First-principles data

NiNbGe (Pnma, No. 62), (010) face, 7.5 Å thin film by HSE06 hybrid DFT (remark: doubtful: it includes the strain energy of another functional's geometry) -> surface energy per unit area 2.54 J m-2
fcc Ag, (311) face, 8.6 Å thin film by TM (remark: doubtful: it includes the strain energy of another functional's geometry) -> surface energy per unit area 1.40 J m-2; vs experiment: Ag (Fm-3m): mean surface energy = 1.13 J/m² (solid-vapor interface)
Fe2CoNi2 (R-3m), (0001) surface, 10.1 Å film by PET-OMat-S (machine-learned potential) -> surface energy per unit area 1.77 J m-2
LaHfRh2 (P4/mmm), (110) surface, 4.6 Å film by r2SCAN meta-GGA -> surface energy per unit area 1.12 J m-2
ZrSc₃ (P6̄m2, No. 187), (112̄0) face, 8.1 Å thin film by DFT (PBEsol) -> surface energy per unit area 1.43 J m-2
CuZrLa (Cmcm, No. 63), (001) face, 12.3 Å thin film by BLYP (remark: doubtful: it includes the strain energy of another functional's geometry) -> surface energy per unit area 0.99 J m-2
Au₂BaGeTe₄ (I222, No. 23), (010) face, 4.0 Å thin film by PBEsol+D3(BJ) (remark: doubtful: it includes the strain energy of another functional's geometry) -> surface energy per unit area 0.46 J m-2
WTa₅ (P4/mmm, No. 123), (110) face, 9.2 Å thin film by PET-OMat-S (machine-learned potential) -> surface energy per unit area 2.35 J m-2
Ti3IrO (Cmcm), (110) surface, 11.4 Å film by BLYP (remark: doubtful: it includes the strain energy of another functional's geometry) -> surface energy per unit area 1.78 J m-2
tetragonal YOCl, (100) face, 9.7 Å thin film by LAK (remark: doubtful: it includes the strain energy of another functional's geometry) -> surface energy per unit area 0.90 J m-2
Al₂Co₃W (P4/mmm, No. 123), (110) face, 5.8 Å thin film by EAM (force field) -> surface energy per unit area 1.76 J m-2
Cu7Zn2Ga2 (Imm2), (010) surface, 16.2 Å film by HSE06 hybrid DFT (remark: doubtful: it includes the strain energy of another functional's geometry) -> surface energy per unit area 1.19 J m-2
Ni₅Fe₃ (R3m, No. 160), (112̄0) face, 4.9 Å thin film by DFT (PBEsol) -> surface energy per unit area 2.69 J m-2
Ta6RhPt5 (Immm), (001) surface, 11.8 Å film by r2SCAN+SOC (remark: doubtful: it includes the strain energy of another functional's geometry) -> surface energy per unit area 2.79 J m-2
RuNiCaGe₂ (I4̄m2, No. 119), (100) face, 8.0 Å thin film by optB86b-vdW (remark: doubtful: it includes the strain energy of another functional's geometry) -> surface energy per unit area 1.63 J m-2
SnNiLaSi (Cmcm, No. 63), (001) face, 4.3 Å thin film by MACE-MPA-0 (machine-learned potential) -> surface energy per unit area 0.94 J m-2
AlMo₅Nb₆ (Immm, No. 71), (001) face, 6.8 Å thin film by HSE06 hybrid DFT (remark: doubtful: it includes the strain energy of another functional's geometry) -> surface energy per unit area 3.06 J m-2
Au₃BaGe (I4mm, No. 107), (100) face, 7.1 Å thin film by PET-OMAD-S (machine-learned potential) -> surface energy per unit area 0.68 J m-2
Pt₃Co (I4/mmm, No. 139), (100) face, 3.8 Å thin film by DFT (PBEsol) -> surface energy per unit area 2.38 J m-2
InPt₂Sc (P4/mmm, No. 123), (110) face, 21.9 Å thin film by r2SCAN meta-GGA -> surface energy per unit area 0.91 J m-2
WNb₃CN₃ (P3m1, No. 156), (112̄0) face, 7.3 Å thin film by HSE12s (remark: doubtful: it includes the strain energy of another functional's geometry) -> surface energy per unit area 3.54 J m-2
AlAg₃ (C2/m, No. 12), (100) face, 10.0 Å thin film by HSE06 hybrid DFT (remark: doubtful: it includes the strain energy of another functional's geometry) -> surface energy per unit area 1.00 J m-2
CuPd₂Ta (P4/mmm, No. 123), (110) face, 10.0 Å thin film by sX-LDA (remark: doubtful: it includes the strain energy of another functional's geometry) -> surface energy per unit area 1.80 J m-2
Ti₅O₂ (C2/c, No. 15), (001) face, 8.0 Å thin film by MACE-MPA-0 (machine-learned potential) -> surface energy per unit area 1.88 J m-2
Al₃Ta₂ (Fdd2, No. 43), (100) face, 6.8 Å thin film by r2SCAN+SOC (remark: doubtful: it includes the strain energy of another functional's geometry) -> surface energy per unit area 1.77 J m-2
Ni₃Co₂Fe₃ (P4mm, No. 99), (110) face, 6.9 Å thin film by GAM (remark: doubtful: it includes the strain energy of another functional's geometry) -> surface energy per unit area 2.29 J m-2
In₂Au₂Ni₃ (R3̄m, No. 166), (0001) face, 13.3 Å thin film by DFT-LDA (remark: doubtful: it includes the strain energy of another functional's geometry) -> surface energy per unit area 1.40 J m-2
CsAsH (C2/m, No. 12), (010) face, 8.5 Å thin film by PET-OMAD-S (machine-learned potential) -> surface energy per unit area 0.34 J m-2
Zn₄SSe₃ (P3m1, No. 156), (112̄0) face, 9.8 Å thin film by HSE06 hybrid DFT -> surface energy per unit area 0.32 J m-2
CuZrGe (Pnma, No. 62), (001) face, 7.3 Å thin film by HISS (remark: doubtful: it includes the strain energy of another functional's geometry) -> surface energy per unit area 2.26 J m-2
Ni₂As (Fm3̄m, No. 225), (111) face, 9.3 Å thin film by HSEsol (remark: doubtful: it includes the strain energy of another functional's geometry) -> surface energy per unit area 0.93 J m-2
Cu₈P (I4/mmm, No. 139), (100) face, 7.6 Å thin film by SCAN+rVV10 (remark: doubtful: it includes the strain energy of another functional's geometry) -> surface energy per unit area 1.74 J m-2